{"compound": "HCl attack on an YCl2(H2O)-OY(OH)2(H2O) cluster representing Y2O3 with Y–O bond rupture in aqueous medium", "system": "3 further explicit waters, etchant at 1 mol/L, its parts already together, a path on which the metal first binds the new group", "method": "ωB97M-V/C-PCM//B3LYP-D4", "remark": "this method missed its lab check; the metal has fewer neighbors than in many solids, so may react far more easily than its film; the metal may hold too few waters; ωB97M-V's barriers on metals are below measured ones; forms with a further bridge, which can be much lower, were left out", "effective activation Gibbs energy at 25 °C (maximum rise above the lowest preceding minimum, reactants included) [kJ/mol]": 47.2, "log10 of the pseudo-first-order Eyring rate constant per bond in s⁻¹ at 25 °C and 1 mol/L preassociated etchant": 4.5}
{"compound": "fluorine-terminated rutile SnO2(110) at 9.3 F nm⁻²", "system": "reaction Sn(C2H5)* + 3 F* → Sn vacancy + SnF3(C2H5)(g) at a top Sn atom (originally bonded to 5 O and 1 F), 1.29 nm² cell", "method": "RPBE//r²SCAN+rVV10", "remark": "not checked against measurements; a state may be metastable; sensitive to the slab's thickness", "E_des(etch product) [eV]": 2.27}
{"compound": "Ga_As near the interface of Al2O3 on GaAs(001) with As termination", "system": "1.5 Å into the GaAs from interface 2, the lower As-terminated (001) face of GaAs against Al2O3, at a site bonded to 1 Al + 1 As + 2 Ga", "method": "HISS", "remark": "one site in one model; includes a wider rearrangement of the stack; not converged with the cell's size; the same calculation in HSE06 missed its lab check", "energy of the +2/0 transition level relative to the valence-band edge of GaAs [eV]": 0.51}
{"compound": "second intermediate in the aqueous cleavage of the Si-N bond of Si(CH3)2(NH2)-NHSiH3 (a cluster model of SiCN) by two HF", "system": "3 further explicit waters, etchant at 1 mol/L, its parts already together, associative path; at this point: adduct", "method": "ωB97M-V/SMD//B3LYP-D4", "Wiberg index of the scissile Si–N bond to the leaving group": 0.43, "charge of the central Si in Knizia's intrinsic atomic orbital scheme [e]": 1.65, "leaving N atom charge (IAO) [e]": -0.95, "Wiberg bond order (WBO) of the new silicon–fluorine bond": 0.58}
{"compound": "cubic MgO", "space_group": "Fm-3m, no. 225", "system": "B-Ti pair (B(Mg)–Ti(Mg)), charge +2, spin 1/2, about C1 symmetry, nucleus: O with 5 Mg at 2.09 to 2.16 Å and 1 Ti at 2.10 Å, 2.1 Å from the atom with the most spin", "method": "DFT-HSE06", "isotropic ¹⁷O hyperfine constant A_iso [MHz]": 0.84, "uniaxial hyperfine constant b of the oxygen-17 nucleus (A∥ = a + 2b) [MHz]": -3.65, "nuclear quadrupole coupling constant of ¹⁷O [MHz]": 0.51, "asymmetry of the EFG tensor": 0.60, "integrated spin magnetization in the atom's Voronoi volume [electrons]": 0.026, "p-projected spin magnetization within the atom's PAW sphere [electrons]": 0.008}
{"compound": "H-covered Si(110) with one adatom bound to each topmost Si", "system": "etch step (*Si)(*SiH)2SiI + I2(g) → (*SiH)2SiI2 + *SiI (I2 breaking the Si-Si back bond), 1.25 nm² cell", "method": "r²SCAN+rVV10", "remark": "not checked against measurements", "ΔE_r for the best of the sites examined (separated reactants to product) [eV]": 0.16}
{"compound": "indium zinc oxide (amorphous, 5 In per 1 Zn)", "system": "Zn atom (bonded to 4 O; 3.99 Å from the defect) at an O vacancy holding one H (charge +1; as H on metal; the missing O was bonded to 3 In; nearest metals In at 2.0 Å, In at 2.3 Å, In at 2.3 Å, Zn at 3.0 Å and In at 3.4 Å)", "method": "DFT-r2SCAN", "remark": "not checked against measurements; a learned potential made the glass; without the cell's charged background, about 0.2 eV higher per unit of positive charge; with the core hole its sign may differ", "initial-state contribution to the Zn 1s binding energy shift from the average over Zn atoms in the defect-free film [eV]": -0.27, "initial-state contribution to the Zn 1s binding energy shift, referenced to the same atom with no defect present [eV]": 0.18}
{"compound": "the gas-phase protolysis Pt(MeCp)(CH3)F2 + HF → Pt(MeCp)F3 + CH4", "method": "ωB97X-D3(BJ)", "singlet TS entropy relative to isolated reactants (T = 298 K, p = 1 bar) [J/(mol K)]": -143.2, "vibrational zero-point component of Δ‡H on the singlet PES referenced to the separated reactants [kJ/mol]": -5.8}
{"compound": "indium gallium oxide (amorphous, 1 In per 2 Ga)", "system": "O atom (bonded to 2 In and 2 Ga at 1.86 to 2.62 Å), defect-free, quenched sample 3", "method": "LAK on r²SCAN geometries", "remark": "such values missed their lab check; a learned potential made the glass", "electric quadrupole coupling constant C_Q of the O-17 nucleus [MHz]": -2.56}
{"compound": "sapphire (Al2O3)", "system": "Te-on-O substitution, net spin 1 μB at charge +1 and 0 μB at charge 0", "method": "HISS", "remark": "such barriers missed their lab check, and real ones can be far lower", "E_b,n (classical, CC diagram, q = +1 before capture) [eV]": 2.42, "Marcus barrier for electron capture in charge state +1 [eV]": 2.42, "activation barrier for capture of a hole at charge 0, Marcus model [eV]": 1.38}
{"compound": "a-HfO2/a-Al2O3 stack", "system": "O atom (bonded to 3 Hf at 2.04 to 2.26 Å; 4.1 Å from the defect's centre; 4.2 Å into the amorphous HfO2 from the interface) at an O vacancy (charge +2; 0.5 Å into the amorphous HfO2 from the interface) in a stack", "method": "r²SCAN ΔSCF on HSE06 geometries", "remark": "atoms' shifts narrowly missed their lab check; one small model of the interface; includes a wider rearrangement of the stack; atoms move off their sites", "ΔE_B(O 1s) referenced to the average line position inside the a-HfO2 layer without the defect [eV]": 0.63}
{"compound": "the aqueous cleavage of the Si-O bond of Si(OH)3-OH by F⁻", "system": "1 further explicit water, etchant at 1 mol/L, associative path", "method": "ωB97M-V/SMD//B3LYP-D4", "remark": "this method missed its lab check; with so few waters the separated reactants lie too high, so the etchant seems too reactive", "ΔG(separated reactants → reactant complex) at 25 °C [kJ/mol]": -14.0, "ΔG‡(TS1) vs. separated reactants (Si–F formation, 25 °C) [kJ/mol]": 0.8, "ΔG(separated reactants → intermediate adduct) at 25 °C [kJ/mol]": -12.3, "ΔG(separated reactants → TS2) for Si–O bond cleavage with transfer of hydrogen at 25 °C [kJ/mol]": 43.2, "ΔG(separated reactants → product complex) at 25 °C [kJ/mol]": -3.4}
{"compound": "low quartz (SiO2)", "system": "As-Sn pair (As(Si)–Sn(Si)), charge 0, spin 1/2, about C1 symmetry, nucleus: As with 4 O at 1.74 to 1.83 Å, part of the defect and with the most spin", "method": "DD-PBE0 on HSE06 geometries", "remark": "this charge is never the stable one; the isotropic part lacks core polarization", "Fermi contact hyperfine constant of ⁷⁵As [MHz]": 4292, "b(⁷⁵As) (anisotropic hf term, A∥ = a + 2b) [MHz]": 110}
{"compound": "O-deficient Sc-doped monoclinic ZrO2 (P21/c), 6.25% of cations replaced by Sc, 1.56% of O sites vacant to balance the dopant and 3.12% more vacant and uncompensated", "system": "stress-free, one quasi-random Zr30Sc2O61 cell", "method": "r²SCAN+rVV10", "remark": "not checked against measurements", "energy difference from the polar Pca2_1 phase, E − E(Pca2_1) [meV per formula unit]": -26.7}
{"compound": "4H-SiC", "space_group": "P63mc", "system": "Si on C's site next to interstitial F, on the hexagonal site of C, net spin 1 μB at charge 0 and 0 μB at charge -1", "method": "DD-r²SCAN", "remark": "one charge is never the lowest (negative U)", "transition level ε(0/−1) measured from the VBM [eV]": 1.33, "transition level ε(0/−1) measured down from the CBM [eV]": 2.18}
{"compound": "amorphous 5:1:3 indium-gallium-zinc oxide", "system": "metal with a share of the trapped electrons at an O vacancy (charge 0)", "method": "LAK on r²SCAN geometries", "remark": "such values missed their lab check, which had only other elements; a learned potential made the glass; some sites may ionize in a larger cell; some sites aren't minima in HSE06", "average absolute ¹¹⁵In quadrupole coupling constant C_Q over 22 sites occupied by In [MHz]": 209, "smallest absolute ¹¹⁵In quadrupole coupling constant C_Q among 22 sites where the atom is In [MHz]": 92, "¹¹⁵In quadrupole coupling e²qQ/h (C_Q), largest magnitude among 22 sites occupied by In [MHz]": 387, "standard deviation (1σ) of the magnitude of the ¹¹⁵In quadrupolar coupling constant C_Q over 22 In sites [MHz]": 73, "absolute value of C_Q(¹¹⁵In), averaged over the 9 sites with 4-fold oxygen coordination [MHz]": 217}
{"compound": "gaseous Ti(NCO)(NMe2)3", "system": "name: tris(dimethylamido)(isocyanato)titanium", "method": "binary-encounter-Bethe (BEB) theory on G0W0 levels//ωB97X-D3(BJ)", "remark": "not checked against measurements", "electron-impact TICS at 10 eV [Å²]": 0.617, "electron-impact TICS at 12 eV [Å²]": 1.99, "electron-impact TICS at 15 eV [Å²]": 4.94, "electron-impact TICS at 20 eV [Å²]": 12.3, "electron-impact TICS at 30 eV [Å²]": 23.2, "electron-impact TICS at 50 eV [Å²]": 32.3}
{"compound": "cubic In2O3", "system": "Os-on-In substitution, charge +3, spin 1, on the In site with 6 O at a mean 2.19 Å, about C2 symmetry, nucleus: In with 6 O at 2.10 to 2.38 Å, 3.92 Å from the atom with the most spin, mean of 2 alike", "method": "PBEsol on HSE06 geometries", "indium-115 quadrupole coupling constant eQV_zz/h [MHz]": -166, "integrated spin magnetization in the atom's Voronoi volume [electrons]": 0.001}
{"compound": "cubic GaAl3P4", "space_group": "P-43m, no. 215", "system": "Au-on-Al substitution, an ordered alloy", "method": "DFT-HSE06", "nearest-neighbour distance d_NN of Au (neighbour: P), charge -1 [Å]": 2.42, "off-center distance of the Au dopant, charge state -1 [Å]": 0.02, "nearest-neighbour distance d_NN of Au (neighbour: P), charge -2 [Å]": 2.43, "off-center distance of the Au dopant, charge state -2 [Å]": 0.01}
{"compound": "zinc blende AlN co-doped with 8.33% Mg and 8.33% Sn on the cation sites", "system": "stress-free, one quasi-random Al40Mg4Sn4N48 cell", "method": "DFT-r2SCAN", "remark": "not checked against measurements", "energy difference from the wurtzite phase, E − E_wurtzite [meV per formula unit]": 30.9}
{"compound": "aqueous reaction of HCl with GeF3-NH2 (a model cluster for the oxidised surface of germanium nitride) that breaks the Ge–N bond", "system": "3 further explicit waters, etchant at 1 mol/L, its parts already together, associative path", "method": "r²SCAN-D4/SMD//B3LYP-D4", "remark": "this method missed its lab check", "effective activation Gibbs energy at 25 °C (maximum rise above the lowest preceding minimum, reactants included) [kJ/mol]": 81.6, "log10 of the pseudo-first-order Eyring rate constant per bond in s⁻¹ at 25 °C and 1 mol/L preassociated etchant": -1.5}
{"compound": "Zn and Ti co-doped wurtzite AlN (16.7% and 16.7% of cation sites, respectively)", "system": "(0001) film at 0% biaxial strain, one quasi-random Al32Zn8Ti8N48 cell, uniform polarization reversal through the layered hexagonal structure", "method": "DFT-PBEsol", "remark": "not checked against measurements", "polarization reversal barrier [meV per formula unit]": 293.6, "ΔE(reversed − initial), same dopant site occupancy [meV per formula unit]": -2.3, "half the switched polarization along c [μC cm⁻²]": 128.0}
{"compound": "glassy InGaZnO4", "system": "Ga atom (with a share of the trapped electrons; neighbours O at 1.85, 1.93 and 1.94 Å; nearest metal Zn at 2.40 Å; 1.7 Å from the defect) at an O vacancy holding one H (charge -1; as H on metal; the missing O was bonded to 1 In, 1 Ga and 1 Zn; nearest metals Ga at 1.7 Å, Zn at 1.7 Å, In at 2.4 Å, Ga at 2.6 Å and In at 2.9 Å)", "method": "HSE06 on r²SCAN geometries", "remark": "such values missed their lab check; a learned potential made the glass; it may ionize in a larger cell; metals trap two of the electrons, and in HSE06 such forms are almost never as stable as charge +1", "C_Q (e²qQ/h) of ⁷¹Ga [MHz]": -20.8, "asymmetry η_Q of the quadrupole coupling tensor": 0.84}
{"compound": "ZnSe:Na (F-43m, N_Na = 6.9×10²⁰ cm⁻³, 3.12% of Zn sites)", "system": "periodic array of neutral dopants, at the undoped r2SCAN lattice, no spin-orbit coupling", "method": "DFT-r2SCAN", "remark": "not checked against measurements", "doped-to-undoped band velocity ratio at the Fermi surface, corrected for supercell band folding": 0.89, "spectral weight of the unfolded band at the Fermi surface [%]": 84, "Na-projected weight of the band at E_F [%]": 0.3, "pre-doping band weight on the replaced atom at E_F [%]": 0.7}
{"compound": "V_O–H pair near the monoclinic HfO2(001)/amorphous SiO2 heterointerface", "system": "2.0 Å into the amorphous SiO2 from interface 1", "method": "DFT-HSE06", "remark": "one site in one model; a nearby site is lower; a lower state of another sort isn't counted; includes a wider rearrangement of the stack; not checked against measurements", "binding energy (positive if bound) relative to interstitial H 3.2 Å into the amorphous SiO2 (Fermi level at the CBM of monoclinic HfO2) [eV]": 1.64}
{"compound": "single W atom adsorbed on a pseudomorphic Zn bilayer on Cu(100)", "method": "r²SCAN+rVV10", "remark": "a lower site may have been missed; the adatom is metastable, as it's lower once it enters or rearranges the surface; the adatom is partly embedded, or the surface buckles under it; functionals disagree on its spin; the added element's arrangement is assumed", "ΔE for adatom–surface atom exchange [eV]": -2.732}
{"compound": "gas-phase dissociation CoCp(CO)(thf) → CoCp(CO) + THF", "system": "thf: tetrahydrofuran", "method": "r²SCAN-D4//ωB97X-D3(BJ)", "remark": "not checked against measurements; the double hybrid and the other functionals disagree; a ground state's spin is unsure", "bond dissociation energy at 0 K [eV]": 0.47}
{"compound": "gas-phase addition pathway from WOF4 + HBr to W(OH)BrF4", "method": "CCSD(T)//ωB97X-D3(BJ)", "remark": "not checked against measurements; its basis overbinds saddles with such heavy atoms, so the barrier is probably too low", "enthalpy barrier at 298 K with respect to the free reactants on the singlet potential energy surface [kJ/mol]": 89.9}
{"compound": "gas-phase formation of SnH4 and BH2Cl from SnH3Cl and BH3 via ligand exchange", "method": "ωB97M-V//ωB97X-D3(BJ)", "remark": "not checked against measurements", "enthalpy barrier at 298 K with respect to the free reactants on the singlet potential energy surface [kJ/mol]": 4.0}
{"compound": "a CuInP2S6-type monolayer of CuGaP2S6", "system": "in a form with the mobile ion in the middle plane, moved towards the other metal, on the polar form's lattice", "method": "DFT (LDA)", "remark": "not checked against measurements", "E − E_polar [meV per 10-atom cell]": 183.23}
{"compound": "Ga at the Al site near the Al0.25Ga0.75N(0001) interface with Al2O3 on top", "system": "1.2 Å into the amorphous Al2O3 from interface 2, the N face, (000-1), of Al0.25Ga0.75N against Al2O3, at a site bonded to 1 N + 4 O", "method": "DFT-HSE06", "remark": "one site in one model; this method missed its lab check; includes rebonding", "E_T,vert(+1→0) − E_V(Al0.25Ga0.75N) [eV]": 1.71, "reorganisation energy released in charge state 0 after vertical charge transition from +1 [eV]": 1.43, "mass-weighted displacement ΔQ between charge states +1 and 0 [amu^½ Å]": 4.8}
{"compound": "clean (110) surface of molybdenum", "system": "band of the rock of CH2 bonded to C and Ru (mixed with the rock of CH3 bonded to C; C-C stretch of CH3 bonded to C; the higher in wavenumber of 2 such; one mode per cell) at the reacting site after the step Ru(dmbd)(CO)3 → Ru(dmbd)(CO)2* + CO* (dmbd = 2,3-dimethylbutadiene), 1.1 nm² cell", "method": "DFT-PBEsol", "remark": "not checked against measurements; the product may have lower forms", "infrared intensity per cell for polarization perpendicular to the surface [km/mol]": 0.2}